{"formula": "Rh3PdGa4 intermetallic", "sg": "No. 47", "xc": "r2SCAN meta-GGA", "unscreened free-electron (Drude) plasma energy [eV]": 5.16, "lowest principal unscreened plasma frequency [eV]": 4.89, "energy of the lowest plasmon mode [eV]": 19.40, "fraction of incident sunlight absorbed by an opaque specimen [%]": 43, "visible transmittance T_vis at a film thickness of 10 nm [%]": 34, "hyperbolic bandwidth [eV]": 0.00}
{"formula": "BaMgIn2Al intermetallic", "sg": "No. 119", "xc": "r2SCAN meta-GGA", "unscreened free-electron (Drude) plasma energy [eV]": 3.87, "lowest principal unscreened plasma frequency [eV]": 2.58, "energy of the lowest plasmon mode [eV]": 10.81, "−ε′/ε″ (633 nm)": 0.01, "fraction of incident sunlight absorbed by an opaque specimen [%]": 43, "visible transmittance T_vis at a film thickness of 10 nm [%]": 20}
{"formula": "SrPtAu2In", "sg": "Imm2", "xc": "r2SCAN meta-GGA", "unscreened free-electron (Drude) plasma energy [eV]": 5.17, "lowest principal unscreened plasma frequency [eV]": 4.82, "energy of the lowest plasmon mode [eV]": 10.55, "−ε′/ε″ (633 nm)": 0.55, "fraction of incident sunlight absorbed by an opaque specimen [%]": 37, "visible transmittance T_vis at a film thickness of 10 nm [%]": 35}
{"formula": "Pt2Cu3 intermetallic", "sg": "No. 166", "xc": "r2SCAN meta-GGA", "unscreened free-electron (Drude) plasma energy [eV]": 7.02, "lowest principal unscreened plasma frequency [eV]": 5.32, "−ε′/ε″ (633 nm)": 0.97, "fraction of incident sunlight absorbed by an opaque specimen [%]": 27, "visible transmittance T_vis at a film thickness of 10 nm [%]": 28, "hyperbolic bandwidth [eV]": 0.00}
{"formula": "Sr2Ga3Ge (strontium gallium germanide)", "sg": "No. 25", "xc": "r2SCAN meta-GGA", "unscreened free-electron (Drude) plasma energy [eV]": 3.09, "lowest principal unscreened plasma frequency [eV]": 2.92, "energy of the lowest plasmon mode [eV]": 12.57, "interband absorption edge [eV]": 0.35, "fraction of incident sunlight absorbed by an opaque specimen [%]": 57, "visible transmittance T_vis at a film thickness of 10 nm [%]": 21}
{"formula": "Ni4GeP", "sg": "No. 62", "xc": "r2SCAN meta-GGA", "unscreened free-electron (Drude) plasma energy [eV]": 3.63, "lowest principal unscreened plasma frequency [eV]": 3.16, "energy of the lowest plasmon mode [eV]": 20.48, "−ε′/ε″ (633 nm)": 0.08, "fraction of incident sunlight absorbed by an opaque specimen [%]": 43, "visible transmittance T_vis at a film thickness of 10 nm [%]": 23}
{"formula": "MgNi2Sn", "sg": "P63/mmc", "xc": "r2SCAN meta-GGA", "unscreened free-electron (Drude) plasma energy [eV]": 5.23, "lowest principal unscreened plasma frequency [eV]": 5.11, "energy of the lowest plasmon mode [eV]": 14.15, "fraction of incident sunlight absorbed by an opaque specimen [%]": 48, "visible transmittance T_vis at a film thickness of 10 nm [%]": 43, "hyperbolic bandwidth [eV]": 0.00}
{"formula": "Pd9GaSn2", "sg": "P4/mmm", "xc": "r2SCAN meta-GGA", "unscreened free-electron (Drude) plasma energy [eV]": 3.65, "lowest principal unscreened plasma frequency [eV]": 3.59, "−ε′/ε″ (633 nm)": 0.23, "fraction of incident sunlight absorbed by an opaque specimen [%]": 37, "visible transmittance T_vis at a film thickness of 10 nm [%]": 15, "hyperbolic bandwidth [eV]": 0.00}
{"formula": "Sr2Ni2Cu", "sg": "Immm", "xc": "r2SCAN meta-GGA", "unscreened free-electron (Drude) plasma energy [eV]": 3.47, "lowest principal unscreened plasma frequency [eV]": 2.78, "energy of the lowest plasmon mode [eV]": 7.58, "−ε′/ε″ (633 nm)": 0.16, "fraction of incident sunlight absorbed by an opaque specimen [%]": 46, "visible transmittance T_vis at a film thickness of 10 nm [%]": 35}
{"formula": "Sr4Au2O (strontium gold oxide)", "sg": "No. 139", "xc": "r2SCAN meta-GGA", "unscreened free-electron (Drude) plasma energy [eV]": 2.97, "lowest principal unscreened plasma frequency [eV]": 2.02, "energy of the lowest plasmon mode [eV]": 2.92, "width of the transparency window above the plasmon [eV]": 0.23, "−ε′/ε″ (633 nm)": 1.0, "fraction of incident sunlight absorbed by an opaque specimen [%]": 43}
{"formula": "SrPtZnGa", "sg": "R3m", "xc": "r2SCAN meta-GGA", "unscreened free-electron (Drude) plasma energy [eV]": 5.15, "lowest principal unscreened plasma frequency [eV]": 2.64, "energy of the lowest plasmon mode [eV]": 3.18, "width of the transparency window above the plasmon [eV]": 0.00, "−ε′/ε″ (633 nm)": 1.3, "fraction of incident sunlight absorbed by an opaque specimen [%]": 36}
{"formula": "ordered Mg0.75Zn0.25Ga", "sg": "No. 12", "xc": "r2SCAN meta-GGA", "unscreened free-electron (Drude) plasma energy [eV]": 7.34, "lowest principal unscreened plasma frequency [eV]": 6.18, "energy of the lowest plasmon mode [eV]": 13.11, "−ε′/ε″ (633 nm)": 0.57, "fraction of incident sunlight absorbed by an opaque specimen [%]": 22, "visible transmittance T_vis at a film thickness of 10 nm [%]": 11}